DFT results

moly disilicide, [1-10] step on the (110) surface, C11b-type, (3 3 -2) vicinal surface, terrace width 11.7 Å, unreconstructed one-layer-high step, edge termination most stable in PBEsol at mid-range μ, lowest-coordinated Si with CN = 5, non-stoichiometric with +1 Si per period beyond bulk and terrace content
functional: LDA on rescaled PBEsol geometries
remark: the same calculation in r2SCAN+rVV10 missed its lab check
step-edge formation energy per repeat (Δμ at the centre of the window between the elemental limits): 156 meV
step line energy at the midpoint of the chemical potential range bounded by the pure elements: 34.7 meV/Å
step energy per repeat unit under Mo-rich conditions (Δμ_Mo = 0 relative to elemental Mo): 592 meV
step energy per repeat unit under Si-rich conditions (Δμ_Si = 0 relative to elemental Si): -280 meV

cobalt metal in No. 194, [-12-10] step on the (10-10) surface, vicinal surface: (30-31), unreconstructed, step height: one layer, terrace width: 11.9 Å, terrace termination: short d12, edge termination: 2nd lowest PBEsol energy, min. CN: 6 (Co)
functional: RPBE on rescaled PBEsol geometries
remark: the same calculation in r2SCAN+rVV10 missed its lab check
energy to form one repeat length of step edge: 551 meV
E_step per unit length: 219.0 meV/Å